monoclinic (P21/c) HfO2 with La on 12.5% of the cation sites and compensating vacancies on 3.12% of the O sites, with the dopants clustered on neighbouring sites, supercell of Hf28La4O62, σij = 0 for all components; PBEsol; mean static permittivity (at fixed strain): 21.6; lowest principal static permittivity (at fixed strain): 18.3; middle principal static permittivity (at fixed strain): 21.8; highest principal static permittivity (at fixed strain): 24.6
4H-SiC [P63mc], carbon vacancy defect complexed with a substitutional magnesium impurity at the silicon site (Vac_C–Mg_Si), hk pair with h on the Si sublattice and k on the C sublattice, net magnetic moment 1 μB when the charge is +1 and 0 μB when it is 0; DD-r²SCAN (remark: such barriers missed their lab check, and real ones can be far lower); Marcus capture barrier (hole capture at charge 0): 0.01 eV
the gas-phase ligand exchange TaBr5 + BH3 → TaHBr4 + BH2Br; ωB97M-V//ωB97X-D3(BJ) (remark: not checked against measurements); reaction enthalpy at 298 K: 19.3 kJ/mol; Gibbs energy of reaction at 100 °C and 1 bar: 8.2 kJ/mol; Gibbs energy of reaction at 200 °C and 1 bar: 5.2 kJ/mol; Gibbs energy of reaction at 300 °C and 1 bar: 2.2 kJ/mol; Gibbs energy of reaction at 400 °C and 1 bar: -0.8 kJ/mol
bromine-terminated silicon (100) in the 2×1 reconstruction (one Br at each end of every dimer), one impact of a neutral 5 eV H atom, incident along the normal, aimed at a point 0.1 Å from the highest Si atom, on a line that passes 0.77 Å from Br 2.1 Å above the top and 0.10 Å from Si at the top, slab at 0 K, depths below the host's highest atom, negative above it; r²SCAN molecular dynamics (remark: the total energy wasn't well conserved; one trajectory, not a mean); gain in potential energy (at 0.3 fs): -0.02 eV; gain in potential energy (at 2.3 fs): -0.02 eV; gain in potential energy (at 4.4 fs): 0.08 eV; gain in potential energy (at 6.4 fs): 0.55 eV; gain in potential energy (at 8.9 fs): 1.81 eV; gain in potential energy (at 11.1 fs): 0.17 eV
monolayer of GeSe isostructural with SnS, initially polar structure relaxed at +4% armchair strain and fixed zigzag cell length; LDA (remark: not checked against measurements); 2D stress along the armchair axis (positive if tensile): 1.15 N/m; 2D stress along the zigzag axis (positive if tensile): 0.92 N/m
amorphous Al2O3 with 7.2 OH groups/nm², surface Al atom (bonded to 4 O, and to F of the adsorbate; 1.5 Å below the adsorbate-free surface's top heavy atom) beside reacted ClF3 (split into ClFO (with O from the slab, with no bond to the surface) and 2 × F (on Al)), surface coverage 0.90 nm⁻²; r²SCAN ΔSCF on r²SCAN+rVV10 geometries (remark: its lab check passed, but had no case like this; one small patch, and a learned potential made the glass; the surface is metastable, as it has a lower form; other products may be lower); core-level Al 2p3/2 binding-energy shift (relative to the substrate's own line): 0.67 eV; initial-state part of the Al 2p3/2 shift (relative to the substrate's own line): 0.23 eV; final-state (screening) part of the Al 2p3/2 shift (relative to the substrate's own line): 0.44 eV
2H-WSe2 [P63/mmc], substitutional oxygen impurity at the selenium site (O_Se), 2H polytype, at the measured lattice, charge 0, C3v symmetry, local vibrational mode: the 3rd highest of 3, mostly of atoms other than the defect's O, in a phonon gap; HSE06 (remark: its lab check passed, but had no case like this); harmonic wavenumber: 161 cm-1
pair of neutral He and La atoms in vacuum, in the lowest electronic state located; scalar-relativistic r²SCAN; energy of the next electron configuration found above the lowest (0.9 Å apart): 0.91 eV; energy of the next electron configuration found above the lowest (1 Å apart): 0.84 eV; energy of the next electron configuration found above the lowest (1.1 Å apart): 0.74 eV; energy of the next electron configuration found above the lowest (1.2 Å apart): 0.63 eV; energy of the next electron configuration found above the lowest (1.3 Å apart): 0.52 eV; energy of the next electron configuration found above the lowest (1.4 Å apart): 0.60 eV
(La, P) co-doped monoclinic HfO2 (P21/c) with 9.38% La and 9.38% P on the cation sites, zero stress, one Hf26La3P3O64 special quasirandom structure (SQS); LDA; mean static permittivity (at fixed strain): 18.7; lowest principal static permittivity (at fixed strain): 16.3; middle principal static permittivity (at fixed strain): 18.8; highest principal static permittivity (at fixed strain): 20.9
non-crystalline In-Ga oxide of metal composition In:Ga = 1:5, Ga atom (neighbours O at 1.86, 1.87 and 1.92 Å; H at 1.53 Å; nearest metal Ga at 2.94 Å; 1.53 Å from the defect) at interstitial H (charge -1; as H on metal; nearest metals Ga at 1.5 Å, Ga at 2.5 Å, In at 2.5 Å, Ga at 3.0 Å and Ga at 3.2 Å); r²SCAN (remark: not checked against measurements; a learned potential made the glass; usually not the lowest form at this charge; includes a lasting rearrangement of the glass; without the cell's charged background, about 0.2 eV higher per unit of positive charge; with the core hole its sign may differ); initial-state Ga 1s binding-energy shift (relative to its element's mean in the defect-free film): -0.39 eV; initial-state Ga 1s binding-energy shift (relative to the same atom without the defect): -0.32 eV
gaseous SiMe3(SMe), name: (methanethiolato)trimethylsilane; ωB97X-D3(BJ); Si-C distance (center to ligand): 1.866 Å; Si-S distance: 2.138 Å; smallest C-Si-C angle: 109 degrees; largest C-Si-C angle: 111 degrees; smallest C-Si-S angle: 105 degrees; largest C-Si-S angle: 110 degrees
the gas-phase dissociative electron attachment e⁻ + CH3Br → CH3 + Br⁻; ωB97M-V//ωB97X-D3(BJ) (remark: not checked against measurements); thermochemical threshold energy at 0 K: -0.33 eV
Ge [Fd-3m], intrinsic SF on (111); r²SCAN; expansion normal to the fault: 0.029 Å
O vacancy at the 180° domain boundary on the (010) plane in polar Pca2₁ ZrO2, tetragonal order parameter of opposite sign on the two sides, polar layers in registry, local Pbca stacking, charge q = 0, defect at (0.25, 0.25, 0.25) referred to the nonpolar parent cell, O site (CN 4), 54 Å² of wall per defect, wall moves by O shifting across the cation plane; r²SCAN+rVV10 (remark: not checked against measurements); barrier for the wall to step through the defect (easier direction): 0.685 eV; barrier for the wall to step through the defect (harder direction): 0.700 eV; highest overall climb for the wall to pass the defect (easier direction): 0.685 eV; highest overall climb for the wall to pass the defect (harder direction): 0.700 eV; barrier for the same area of wall without the defect: 0.656 eV
Pca2₁ Hf0.5Zr0.5O2 with 6.25% Gd on cation sites, compensated by vacancies on 1.56% of O sites, (001)-oriented film at -1% epitaxial strain, biaxial, one Hf15Zr15Gd2O63 special quasirandom structure, uniform switching through the t-phase; r²SCAN+rVV10; mean travel of the anions relative to the cations: 0.545 Å; effective charge of an anion over its travel: -2.00 e
H2 adsorbed on the Si-terminated TiSi(210) surface (b < c < a); rev-vdW-DF2 (remark: this method missed its lab check on binding energies); harmonic free energy of adsorption at 10 Pa (200 °C): 0.62 eV; harmonic free energy of adsorption at 10 Pa (300 °C): 0.81 eV; harmonic free energy of adsorption at 10 Pa (400 °C): 1.01 eV